Simulation summary

Calculations on the coherent twin boundary with (111) as the twin plane in AlSb (F4̄3m) (rotational twin, free-hole concentration 10×10²⁰ cm⁻³) with r2SCAN meta-GGA (remark: not checked against measurements) yield a fault energy per unit area of 12.2 mJ/m².
With ωB97X-D3(BJ), we obtain for the oxidative addition reaction Co(CO)₂(NO) + CH₃CH₂I → Co(C₂H₅)I(CO)₂(NO) in the gas phase (remark: spin-contaminated) a Hirshfeld partial charge on the Co atom of the first reactant of 0.10 e.
With rev-vdW-DF2//r²SCAN+rVV10, we obtain for the etch step (*O)2SiF2 + NH3(g) → (*O)SiF2(NH2) + *OH (NH3 breaking the Si-O back bond) on geminal-silanol-terminated α-quartz SiO₂(0001) (9.7 OH nm⁻²) (1.44 nm² supercell) (remark: not checked against measurements) an energy change on adsorption of the intact reactant (negative if bound) of -0.79 eV, an E(product) − E(separated reactants) of 0.55 eV and a ΔE_rxn (separated reactants → product, best site found) of 0.03 eV.
Calculations on SiH4 adsorbed on bare amorphous HfO2 (coverage 0.84 per nm², intact) with ωB97M-V//r²SCAN+rVV10 (remark: not checked against measurements; one small patch, and a learned potential made the glass; at best metastable, as a reacted form is lower in r2SCAN+rVV10) yield an E_ads (negative for stable adsorption) of -0.87 eV.